Task: estimate the r²SCAN+D3(BJ)-ATM result for rhombohedral Al2ZnBa [R-3m].
Answer: theoretical band gap 0.00 eV

Q: What does HISS+SOC give for a 2D sheet of monoclinic Pb2MgI6 [C2/m] (3 layers)?
A: The theoretical band gap is 2.61 eV.

Q: What does HISS+SOC give for the (10-10) surface of Na3Ba3As2Bi [P-62m] (21.2 Å film)?
A: The theoretical band gap is 0.69 eV.

Q: What does hybrid DFT (HSE06) give for a (11-20) surface slab of Y2C (about 7 Å thick, with La for the outermost Y)?
A: The theoretical band gap is 0.00 eV.

Task: estimate the hybrid DFT (HSE06) result for tetragonal Ir4Mg (110) [I4/m] (17.2 Å film).
Answer: theoretical band gap 0.00 eV

Q: What does hybrid DFT (HSE06) give for AlHf2C MAX phase (10-10) (11.2 Å film)?
A: The theoretical band gap is 0.00 eV.

Q: What does hybrid DFT (HSE06) give for rhombohedral LaCaPTe (11-20) [R3m] (15.1 Å film)?
A: The theoretical band gap is 1.32 eV.

Q: What does hybrid DFT (HSE06) give for monoclinic TaCsAs2O8 [C2/m]?
A: The theoretical band gap is 5.06 eV.

Q: What does DFT (PBEsol) give for rhombohedral Bi2AsTe (10-10) [R-3m] (3.9 Å film)?
A: The theoretical band gap is 0.00 eV.

Q: What does hybrid DFT (HSE06) give for orthorhombic Sn3InAg4Au2 [Amm2]?
A: The theoretical band gap is 0.00 eV.

Q: What does hybrid DFT (HSE06) give for hexagonal ZrPo (10-10) [P63/mmc] (16.3 Å film)?
A: The theoretical band gap is 0.00 eV.

Q: What does r²SCAN+rVV10 give for tetragonal CoCr2B2 (101) [P4/mbm] (5.2 Å film)?
A: The theoretical band gap is 0.00 eV.

Task: estimate the rVV10 result for a 2D sheet of monoclinic VHfSe3Te [Cm] (2 layers).
Answer: theoretical band gap 0.00 eV

Task: estimate the hybrid DFT (HSE06) result for the (101) surface of PdS [P42/mmc] (9.1 Å film).
Answer: theoretical band gap 1.26 eV
In the lab, PdS (P42/m) shows a band gap of 1.6 eV (approximate, n-type).

Q: What does hybrid DFT (HSE06) give for the (100) surface of Hg3ZnTe4 [I-42m] (12.8 Å film)?
A: The theoretical band gap is 1.64 eV.

Q: What does HSE12s give for cubic Al4Cu3Pt [Im-3m]?
A: The theoretical band gap is 0.00 eV.

Task: estimate the DFT (r2SCAN) result for the (10-10) surface of Pt3GeBi5 [P31m] (17.1 Å film).
Answer: theoretical band gap 0.00 eV

Task: estimate the hybrid DFT (HSE06) result for the (100) surface of SrAu4ZnIn [I-4m2] (10.6 Å film).
Answer: theoretical band gap 0.00 eV

Q: What does GAM give for hexagonal Ni3HfGe2 [P63/mmc]?
A: The theoretical band gap is 0.00 eV.

Q: What does r²SCAN+D3(BJ) give for a 2D sheet of orthorhombic GdSI [Pmmn] (2 layers)?
A: The theoretical band gap is 2.55 eV.

Q: What does hybrid DFT (HSE06) give for a (001) surface slab of Sn2In (about 7 Å thick, with Pb for the outermost Sn)?
A: The theoretical band gap is 0.00 eV.

Task: estimate the HISS result for trigonal SnAgFrF6 [P312].
Answer: theoretical band gap 5.68 eV

Q: What does hybrid DFT (HSE06) give for the (0001) surface of Bi2S3 [R-3c] (9.3 Å film)?
A: The theoretical band gap is 1.77 eV.
In the lab, bulk Bi2S3 (phase not stated) shows a band gap of 1.3 eV (direct, approximate).

Task: estimate the MS-PBEl result for a sheet of InGeS3 [C2/m] (1 layer).
Answer: theoretical band gap 1.21 eV